DFT results

According to DFT-PBE, the (0001) surface plane of α-quartz SiO2 in P3221, no. 154 (d_slab = 9.1 Å) has an E_vac − E_CBM of 4.7 eV. Experiment gives SiO2 (amorphous) an electron affinity of 0.9 eV (298 K).